According to DFT (PBE), a sulfur dopant on a phosphorus site in Ga2NP (space group R3m) (1 in 7) (remark: doubtful: it includes the strain energy of another functional's geometry) has a substitution energy of -0.65 eV.
At the HSE03 level, a bismuth dopant on a tungsten site (site 1 of 2) in a sheet of W2MoS6 (25% Bi) (remark: doubtful) shows a theoretical widest gap near the Fermi level of 0.327 eV, a net spin moment of the cell of 0.500 μB and a largest spin moment on one atom of 0.209 μB.